With r2SCAN meta-GGA, we obtain for Sn2GeSiO8 in C2/m a bulk elastic modulus of 243 GPa. Calculations on MnHgS2 in Pmc2_1 with PET-OMat-S (machine-learned potential) (remark: not the ground state) yield a heat of formation of -0.3 eV per atom. Calculations on NiAlGe in F-43m (+1.6% uniaxial strain along [110]) with SevenNet-l3i5 (machine-learned potential) yield a lowest zone-center optical phonon frequency (negative if imaginary) of 188.0 cm⁻¹. With r2SCAN meta-GGA, we obtain for Y3Ru2Au in P4/mmm (+3% uniaxial strain along [100], other dimensions held) a mean distance to the closest neighbouring atom of 2.982 Å, a minimum distance from Y to its nearest neighbors of 2.937 Å and a distance from yttrium to the furthest atom in its first coordination sphere of 3.542 Å. Calculations on magnesium thioaluminate in P-42m with PET-MAD-S 1.6+D3(BJ) (machine-learned potential) yield a heat of formation of -1.5 eV per atom. With MS0, we obtain for Ca3Zn3BiSb2H3 in R3 a heat of formation of -0.5 eV per atom. With r2SCAN meta-GGA, we obtain for GaAl2N3 in Immm a lowest zone-center optical phonon frequency (negative if imaginary) of 204.3 cm⁻¹. With DFT (PBEsol), we obtain for CGe2Pb2Si3 in C2 a volume of 22 Å³ per atom.